Within HSE06, LuAl2Si2 (P-3m1) (+0.8% biaxial strain in the (0001) plane) is found to have a DOS within ~0.2 eV of EF of 0.248 states/eV per atom, an E_strained − E_unstrained of 1.295 meV/atom and an average in-plane stress (σxx + σyy)/2 (tensile > 0) of 1.254 GPa.

AlGeS2 (R-3m, rhombohedral) was studied in SCAN, where its DOS within ~0.2 eV of EF equals 0.185 states/eV per atom and its Fermi-surface average of vF equals 7.765 10⁵ m/s.

Within r2SCAN+D3(BJ)-ATM, NbPdGeSi (Pmn2_1, orthorhombic) is found to have a DOS within ~0.2 eV of EF of 0.743 states/eV per atom.

Within r2SCAN+SOC, Ba2N2Br (C2/c, monoclinic) (-1.6% [100] uniaxial strain) is found to have a DOS within ~0.2 eV of EF of 0.450 states/eV per atom.

BaGe2Sn3 (P6/mmm, hexagonal) was studied in r2SCAN+SOC, where its DOS within ~0.2 eV of EF equals 0.436 states/eV per atom.

When unstrained VPt3 (phase not stated) is measured, the ordered moment is 1 μB (for V, 1.7 K, atomically ordered). D022 VPt3 (I4/mmm, tetragonal) (+1.5% [110] uniaxial strain) was studied in r2SCAN+D3(BJ), where its DOS within ~0.2 eV of EF equals 0.769 states/eV per atom, its Fermi-surface average of vF equals 3.883 10⁵ m/s, its spin polarization near the Fermi level equals 43.87 %, its maximum site-projected spin moment equals 1.309 Bohr magnetons, its E_strained − E_unstrained equals 3.797 meV/atom and its σ_uniaxial (tensile > 0) equals 5.258 GPa.

Within HSE06, La3In2Al (P-3m1) is found to have a DOS within ~0.2 eV of EF of 0.310 states/eV per atom.

YZrAs2 (R-3m, rhombohedral) was studied in r2SCAN, where its DOS within ~0.2 eV of EF equals 0.416 states/eV per atom and its Fermi-surface average of vF equals 5.945 10⁵ m/s.

Within HISS, NbTe (P63/mmc) is found to have a DOS within ~0.2 eV of EF of 0.561 states/eV per atom and a Fermi-surface average of vF of 5.544 10⁵ m/s.

dicobalt carbide (Pnnm, orthorhombic) (+1.2% [100] uniaxial strain) was studied in OFR2, where its DOS within ~0.2 eV of EF equals 0.973 states/eV per atom, its E_strained − E_unstrained equals 0.897 meV/atom and its σ_uniaxial (tensile > 0) equals 2.586 GPa.

TaCr2Mn (F-43m, cubic) (ε_biax = +2.4% in the (111) plane, all other strains zero) was studied in PBEsol, where its DOS within ~0.2 eV of EF equals 0.712 states/eV per atom, its Fermi-surface average of vF equals 2.344 10⁵ m/s, its E_strained − E_unstrained equals 24.39 meV/atom and its average in-plane stress (σxx + σyy)/2 (tensile > 0) equals 12.21 GPa.

TiNi4Pt (F-43m) was studied in LDA, where its DOS within ~0.2 eV of EF equals 1.040 states/eV per atom.